[r²SCAN] Ni₂Al₃ (P-3m1, #164), unsupported 1-nm-thick nanosheet with (11-20) faces, made, thickness of 5 atomic planes: relaxed interlayer distance between layers 1 and 2 from the top = 1.975 Å, relaxed interlayer distance between layers 2 and 3 from the top = 2.005 Å, relaxed interlayer distance between layers 3 and 4 from the top = 2.005 Å
[r²SCAN] HfSi₂ (Cmcm, #63), unsupported 1.7-nm-thick nanosheet with (010) faces, made, 11 atomic planes, both surfaces ending in Si 2.10 Å above the adjacent Hf plane as cut: relaxed interlayer distance between layers 1 and 2 from the top = 2.207 Å, relaxed interlayer distance between layers 2 and 3 from the top = 0.626 Å, relaxed interlayer distance between layers 3 and 4 from the top = 1.598 Å
[r²SCAN] TiSi₂ (Cmcm, #63), unsupported 1.58-nm-thick nanosheet with (010) faces, made, 11 atomic planes, both surfaces ending in Si 1.99 Å above the adjacent Ti plane as cut: relaxed interlayer distance between layers 1 and 2 from the top = 2.109 Å, relaxed interlayer distance between layers 2 and 3 from the top = 0.460 Å, relaxed interlayer distance between layers 3 and 4 from the top = 1.637 Å
[r²SCAN] Au (Fm-3m, #225), unsupported 0.71-nm-thick nanosheet with (111) faces, made, 3 atomic layers thick, top surface covered by an ordered fluorine overlayer at 6.8 atoms nm⁻²: relaxed interlayer distance between layers 1 and 2 from the top = 2.341 Å, relaxed interlayer distance between layers 2 and 3 from the top = 2.397 Å
[r²SCAN] Ta₂Si (I4/mcm, #140), unsupported 0.39-nm-thick nanosheet with (101) faces, made, 6 atomic planes, both surfaces ending in Ta 0.34 Å above the adjacent Si plane as cut: relaxed interlayer distance between layers 1 and 2 from the top (negative because their order is reversed) = -0.092 Å, relaxed interlayer distance between layers 2 and 3 from the top = 0.766 Å, relaxed interlayer distance between layers 3 and 4 from the top = 0.865 Å
[r²SCAN] MoP (P-6m2, #187), unsupported 1.11-nm-thick nanosheet with (0001) faces, made, 7 atomic planes, Mo termination on each side, ordered Cl adsorption on the top surface at 5.5 atoms nm⁻²: relaxed interlayer distance between layers 1 and 2 from the top = 1.435 Å, relaxed interlayer distance between layers 2 and 3 from the top = 1.662 Å, relaxed interlayer distance between layers 3 and 4 from the top = 1.601 Å
[r²SCAN] RuSi (Pm-3m, #221), unsupported 1.44-nm-thick nanosheet with (110) faces, made, thickness of 7 atomic planes: relaxed interlayer distance between layers 1 and 2 from the top = 2.046 Å, relaxed interlayer distance between layers 2 and 3 from the top = 2.058 Å, relaxed interlayer distance between layers 3 and 4 from the top = 2.054 Å
[r²SCAN] Al₃Ir (P6₃/mmc, #194), unsupported 0.85-nm-thick nanosheet with (11-20) faces, made, thickness of 4 atomic planes: relaxed interlayer distance between layers 1 and 2 from the top = 2.143 Å, relaxed interlayer distance between layers 2 and 3 from the top = 2.160 Å, relaxed interlayer distance between layers 3 and 4 from the top = 2.143 Å
[r²SCAN] NiSi (Pnma, #62), unsupported 1.11-nm-thick nanosheet with (001) faces, made, 16 atomic layers thick, terminated on each side by Si 0.59 Å above the next Ni plane before relaxation, ordered top-side O adsorption at 5.9×10¹⁴ atoms/cm²: relaxed interlayer distance between layers 1 and 2 from the top = 0.577 Å, relaxed interlayer distance between layers 2 and 3 from the top = 0.604 Å, relaxed interlayer distance between layers 3 and 4 from the top = 0.604 Å